First-principles data

Within PBEsol+D3(BJ), LiCu2F6 (space group P321) is found to have a total magnetic moment per atom of 0.00 Bohr magnetons per atom.
Within HISS, LiFe2B2 (space group I4/mmm) is found to have a total magnetic moment per atom of 0.00 Bohr magnetons per atom.
Within DFT-r2SCAN, Ti4Mn3Ru (space group Pmmm) (remark: doubtful) is found to have a total magnetic moment per atom of 0.27 Bohr magnetons per atom.
Within DFT (LDA), Hf2VS2Se4 (space group P-3m1) (+0.8% uniaxial strain along [0001]) is found to have a total magnetic moment per atom of 0.12 Bohr magnetons per atom.
Mn2Hg2OF6 (space group Fd-3m) was studied in DFT-r2SCAN, where its total magnetic moment per atom equals 0.88 Bohr magnetons per atom.
BaSrCeFeO6 (space group F-43m) was studied in WC, where its total magnetic moment per atom equals 0.20 Bohr magnetons per atom.
ZrVS3Se (space group Pm) was studied in HISS (remark: doubtful: the run may have ended in a false, metastable or unconverged electronic or spin state), where its total magnetic moment per atom equals 0.20 Bohr magnetons per atom.
FePdAs (space group P4/nmm) (in the FePdP lattice) was studied in DFT-PBEsol, where its total magnetic moment per atom equals 0.30 Bohr magnetons per atom.
Within rSCAN, CoGaGe (space group P4/nmm) (+2.4% biaxial strain in (001), no Poisson relaxation) is found to have a total magnetic moment per atom of 0.23 Bohr magnetons per atom.
Within DFT (LDA), VAg3 (space group P63/mmc) is found to have a total magnetic moment per atom of 0.00 Bohr magnetons per atom.
Gd2CN2O2 (space group P-3m1) was studied in mTASK, where its total magnetic moment per atom equals 2.00 Bohr magnetons per atom.
CsDyS2 (space group R-3m) (in the CsLuS2 lattice) was studied in DFT-PBEsol, where its total magnetic moment per atom equals 1.25 Bohr magnetons per atom.
Within HSE12s, W3VCrN5 (space group R3m) (at 4.5 GPa) (remark: not the ground state) is found to have a total magnetic moment per atom of 0.47 Bohr magnetons per atom.
Ni8CuAu3 (space group P-6m2) was studied in DFT-r2SCAN (remark: doubtful), where its total magnetic moment per atom equals 0.40 Bohr magnetons per atom.
Within DFT (LDA), Mn3SnN (space group Cmcm) is found to have a total magnetic moment per atom of 1.04 Bohr magnetons per atom. As measured, Mn3SnN (perovskite, Pm-3m) has a saturation moment per atom of 0.396 μB (ferromagnetic, per Mn atom).
Sc3FeO6 (space group R-3) was studied in HSE03 (remark: not the ground state), where its total magnetic moment per atom equals 0.50 Bohr magnetons per atom.